Calculated properties

BaHfRuO6 in P312; r2SCAN; O 2p orbital occupancy per atom 4.9; DOS-weighted average of E − E_VBM over occupied O 2p states -2.79 eV
C8H7O9Tb in P-1; r²SCAN+rVV10; O 2p orbital occupancy per atom 4.7; DOS-weighted average of E − E_VBM over occupied O 2p states -3.20 eV
Rb2RuCl4F2 in C2/m; r²SCAN+rVV10; Rb 4p orbital occupancy per atom 6.0; DOS-weighted average of E − E_VBM over occupied Rb 4p states -9.48 eV; Ru 4d orbital occupancy per atom 6.0; DOS-weighted average of E − E_VBM over occupied Ru 4d states -3.57 eV; Cl 3p orbital occupancy per atom 5.5; DOS-weighted average of E − E_VBM over occupied Cl 3p states -2.60 eV
Y2FeNi9 in Cmmm; r2SCAN; Y 4d orbital occupancy per atom 2.3; mean energy of the filled yttrium 4d states measured from the Fermi level -2.79 eV; Fe 3d orbital occupancy per atom 6.6; mean energy of the filled iron 3d states measured from the Fermi level -3.35 eV; Ni 3d orbital occupancy per atom 8.8; mean energy of the filled nickel 3d states measured from the Fermi level -2.00 eV
Al1 Ga2 Zn5 in Pbam; r2SCAN; Zn 3d orbital occupancy per atom 10; mean energy of the filled zinc 3d states measured from the Fermi level -7.93 eV; Ga 4s orbital occupancy per atom 1.5; mean energy of the filled gallium 4s states measured from the Fermi level -6.53 eV; Ga 4p orbital occupancy per atom 3.0; mean energy of the filled gallium 4p states measured from the Fermi level -4.18 eV
Mo1 Nd2 O12 Te3 in Pnma; r²SCAN+rVV10; Nd 5d orbital occupancy per atom 1.2; DOS-weighted average of E − E_VBM over occupied Nd 5d states -3.13 eV; Mo 4d orbital occupancy per atom 3.4; DOS-weighted average of E − E_VBM over occupied Mo 4d states -4.32 eV; Te 5s orbital occupancy per atom 1.4; DOS-weighted average of E − E_VBM over occupied Te 5s states -7.82 eV
Ga4 Mn1 Rh5 in P4/mmm; r2SCAN; Ga 4p orbital occupancy per atom 2.1; mean energy of the filled gallium 4p states measured from the Fermi level -4.71 eV
Cl12 Cs6 W1 in R-3; r²SCAN+rVV10; Cs 5p orbital occupancy per atom 6.0; DOS-weighted average of E − E_VBM over occupied Cs 5p states -6.15 eV; W 5d orbital occupancy per atom 4.2; Cl 3p orbital occupancy per atom 5.5; DOS-weighted average of E − E_VBM over occupied Cl 3p states -1.49 eV